Crystal & Functional & Remark & E$_{form}$ of the neutral defect, W-rich, Si reference: diamond-structure bulk [eV] & E$_{form}$ of the neutral defect, Se-rich, Si reference: diamond-structure bulk [eV] \\
\hline
Si_W with an adjacent Se vacancy in freestanding single-layer 2H-WSe$_2$ & DFT-HSE06 & a lower bound, as the guest's own compounds aren't counted; not checked against measurements & 4.18 & 3.21 \\